Calculated properties

With DFT (LDA), we obtain for B2Se2ClF (No. 38) a hole conductivity effective mass (directional harmonic mean) of 0.689 mₑ and a formation energy referenced to the Amm2 phases of BSeF and BSeCl of 1.245 meV/atom.
With hybrid DFT (HSE06), we obtain for TaZr2Mo5 (No. 139) a theoretical band gap Eg of 0.00 eV.
Calculations on Mg2AsH (No. 166) (on the lattice of Mg2PH) with hybrid DFT (HSE06) yield a theoretical smallest direct gap of 3.286 eV.
With DFT-PBEsol, we obtain for ZrTi2Si6 (No. 21) a Debye temperature (elastic) of 671.8 K.